CoPtSi4 in #123 by WC (remark: doubtful: it includes the strain energy of another functional's geometry) → energy relative to the composition-weighted average of CoSi2 and PtSi2 in their Fm-3m forms -11.90 meV per atom